At the binary-encounter-Bethe (BEB) theory on G0W0 levels//ωB97X-D3(BJ) level, gaseous AlCl(OMe) (name: chloro(methoxo)aluminium) (remark: not checked against measurements) shows an electron energy E_max at peak ionization cross section of 70 eV. According to binary-encounter-Bethe (BEB) theory on G0W0 levels//ωB97X-D3(BJ), gaseous GeOF (name: fluorooxogermanium) (remark: not checked against measurements) has an electron energy E_max at peak ionization cross section of 89 eV. At the binary-encounter-Bethe (BEB) theory on G0W0 levels//ωB97X-D3(BJ) level, gaseous GaCp3 (name: tris(cyclopentadienyl)gallium) (remark: not checked against measurements) shows an electron energy E_max at peak ionization cross section of 70 eV. At the binary-encounter-Bethe (BEB) theory on G0W0 levels//ωB97X-D3(BJ) level, gaseous Si(NMe2)3 (name: tris(dimethylamido)silicon) (remark: not checked against measurements) shows an electron energy E_max at peak ionization cross section of 71 eV. At the binary-encounter-Bethe (BEB) theory on G0W0 levels//ωB97X-D3(BJ) level, gaseous In(allyl) (name: (allyl)indium) (remark: not checked against measurements; a structure keeps a stray imaginary mode) shows an electron energy E_max at peak ionization cross section of 68 eV. At the binary-encounter-Bethe (BEB) theory on G0W0 levels//ωB97X-D3(BJ) level, gaseous Te(NMe2)(OH) (name: (dimethylamido)(hydroxo)tellurium) (remark: not checked against measurements) shows an electron energy E_max at peak ionization cross section of 70 eV. According to binary-encounter-Bethe (BEB) theory on G0W0 levels//ωB97X-D3(BJ), gaseous Si(CH2tBu)Cl3 (name: trichloro(neopentyl)silane) (remark: not checked against measurements) has an electron energy E_max at peak ionization cross section of 70 eV. At the binary-encounter-Bethe (BEB) theory on G0W0 levels//ωB97X-D3(BJ) level, gaseous Se(NHMe)2 (name: bis(methylamido)selenium) (remark: not checked against measurements) shows an electron energy E_max at peak ionization cross section of 70 eV. At the binary-encounter-Bethe (BEB) theory on G0W0 levels//ωB97X-D3(BJ) level, gaseous GeMeI (name: iodo(methyl)germanium) (remark: not checked against measurements) shows an electron energy E_max at peak ionization cross section of 55 eV. At the binary-encounter-Bethe (BEB) theory on G0W0 levels//ωB97X-D3(BJ) level, gaseous Ga(vinyl) (name: vinylgallium) (remark: not checked against measurements) shows an electron energy E_max at peak ionization cross section of 68 eV. According to binary-encounter-Bethe (BEB) theory on G0W0 levels//ωB97X-D3(BJ), gaseous BF3(thf) (name: trifluoro(tetrahydrofuran)boron) (remark: not checked against measurements) has an electron energy E_max at peak ionization cross section of 94 eV. At the binary-encounter-Bethe (BEB) theory on G0W0 levels//ωB97X-D3(BJ) level, gaseous ZnI (name: zinc monoiodide) (remark: not checked against measurements) shows an electron energy E_max at peak ionization cross section of 56 eV.